First-principles data

At the r2SCAN+rVV10 level, polar orthorhombic (Pca21) HfO2 with Ce on 12.5% of the cation sites, with the dopants filling adjacent cation planes in turn, normal to the polar phase's c axis (stress-free, Hf28Ce4O64 cell, single domain, axis 1 the long one and 3 along the polarization as counted from fluorite) shows a clamped-ion piezoelectric constant e33 of 0.62 C/m², an internal-strain part of the piezoelectric constant e33 of -2.16 C/m² and a clamped-ion elastic constant C33 of 437 GPa. According to r2SCAN+rVV10, wurtzite Al0.67Sc0.33N with Ga on 16.7% of the cation sites ((0001) film at -3% biaxial strain, one quasi-random Al24Sc16Ga8N48 cell, single domain) has a clamped-ion piezoelectric constant e33 of -0.81 C/m², an internal-strain part of the piezoelectric constant e33 of 2.12 C/m² and a clamped-ion elastic constant C33 of 410 GPa. At the r2SCAN+rVV10 level, Sc-doped wurtzite GaN with Sc on 20.8% of cation sites (zero stress, single Ga₃₈Sc₁₀N₄₈ SQS, monodomain state) shows a clamped-ion piezoelectric constant e33 of -0.89 C/m², an internal-strain part of the piezoelectric constant e33 of 2.21 C/m² and a clamped-ion elastic constant C33 of 395 GPa. At the r2SCAN+rVV10 level, wurtzite AlN co-doped with Zn (8.33% of cation sites) and Hf (8.33% of cation sites) ((0001) monodomain film, in-plane biaxial strain 0%, a single quasi-random Al₄₀Zn₄Hf₄N₄₈ configuration) shows a clamped-ion piezoelectric constant e33 of -0.51 C/m², an internal-strain part of the piezoelectric constant e33 of 2.27 C/m² and a clamped-ion elastic constant C33 of 442 GPa. At the r2SCAN+rVV10 level, wurtzite AlN co-doped with B (12.5% of cation sites) and La (12.5% of cation sites) (zero stress, single Al₃₆B₆La₆N₄₈ SQS, monodomain state) shows a clamped-ion piezoelectric constant e33 of -0.54 C/m², an internal-strain part of the piezoelectric constant e33 of 2.19 C/m² and a clamped-ion elastic constant C33 of 415 GPa. According to r2SCAN+rVV10, HfO₂:Ca (Pca2₁, 3.12% cation-site substitution, 1.56% of O sites vacant for charge balance) (single-domain (111) epitaxial film at -3% in-plane biaxial strain, single Hf₃₁CaO₆₃ SQS, 1 ∥ long axis, 3 ∥ polarization defined relative to the fluorite phase) has a clamped-ion piezoelectric constant e33 of 0.58 C/m², an internal-strain part of the piezoelectric constant e33 of -2.65 C/m² and a clamped-ion elastic constant C33 of 480 GPa. According to r2SCAN+rVV10, Hf₀.₅Zr₀.₅O₂:Ca (Pca2₁, 6.25% cation-site substitution, 3.12% of O sites vacant for charge balance) (single-domain (001) epitaxial film at 0% in-plane biaxial strain, single Hf₁₅Zr₁₅Ca₂O₆₂ SQS, 1 ∥ long axis, 3 ∥ polarization defined relative to the fluorite phase) has a clamped-ion piezoelectric constant e33 of 0.55 C/m², an internal-strain part of the piezoelectric constant e33 of -1.75 C/m² and a clamped-ion elastic constant C33 of 420 GPa. At the r2SCAN+rVV10 level, wurtzite AlN co-doped with Mg (33.3% of cation sites) and V (16.7% of cation sites) (zero stress, single Al₂₄Mg₁₆V₈N₄₈ SQS, monodomain state) (remark: functionals disagree widely) shows a clamped-ion piezoelectric constant e33 of -0.53 C/m² and an internal-strain part of the piezoelectric constant e33 of 2.66 C/m². According to r2SCAN+rVV10, polar orthorhombic (Pca21) ZrO2 with Ba on 3.12% of the cation sites and compensating vacancies on 1.56% of the O sites ((001) film at -2% biaxial strain, one quasi-random Zr31BaO63 cell, single domain, axis 1 the long one and 3 along the polarization as counted from fluorite) (remark: functionals disagree widely) has a clamped-ion piezoelectric constant e33 of 0.64 C/m² and an internal-strain part of the piezoelectric constant e33 of -1.68 C/m². According to r2SCAN+rVV10, polar orthorhombic (Pca21) HfO2 with Y on 6.25% of the cation sites and F on 3.12% of the anion sites (stress-free, one quasi-random Hf30Y2O62F2 cell, single domain, axis 1 the long one and 3 along the polarization as counted from fluorite) has a clamped-ion piezoelectric constant e33 of 0.58 C/m², an internal-strain part of the piezoelectric constant e33 of -1.95 C/m² and a clamped-ion elastic constant C33 of 441 GPa. At the r2SCAN+rVV10 level, w-Al₀.₇₅Sc₀.₂₅N:(Mg,O) with Mg substituting 4.17% of cations and O substituting 4.17% of anions (zero stress, single Al₃₄Sc₁₂Mg₂N₄₆O₂ SQS, monodomain state) shows a clamped-ion piezoelectric constant e33 of -0.47 C/m², an internal-strain part of the piezoelectric constant e33 of 2.81 C/m² and a clamped-ion elastic constant C33 of 379 GPa. According to r2SCAN+rVV10, Ge-alloyed polar Pca2₁ Hf₀.₅Zr₀.₅O₂ with Ge on 6.25% of cation sites (single-domain (001) epitaxial film at -2% in-plane biaxial strain, single Hf₁₅Zr₁₅Ge₂O₆₄ SQS, 1 ∥ long axis, 3 ∥ polarization defined relative to the fluorite phase) has a clamped-ion piezoelectric constant e33 of 0.64 C/m², an internal-strain part of the piezoelectric constant e33 of -1.80 C/m² and a clamped-ion elastic constant C33 of 463 GPa. At the r2SCAN+rVV10 level, Y-doped wurtzite AlN with Y on 33.3% of cation sites ((0001) monodomain film, in-plane biaxial strain +2%, a single quasi-random Al₃₂Y₁₆N₄₈ configuration) shows a clamped-ion piezoelectric constant e33 of -0.40 C/m², an internal-strain part of the piezoelectric constant e33 of 2.77 C/m² and a clamped-ion elastic constant C33 of 338 GPa. At the r2SCAN+rVV10 level, anion-substituted wurtzite AlN with 2.08 C and 2.08 O atoms per 100 anion sites (Al₄₈CN₄₆O periodic cell, no epitaxial constraint, relaxed lattice, free of domain walls) shows a clamped-ion piezoelectric constant e33 of -0.41 C/m², an internal-strain part of the piezoelectric constant e33 of 1.77 C/m² and a clamped-ion elastic constant C33 of 459 GPa.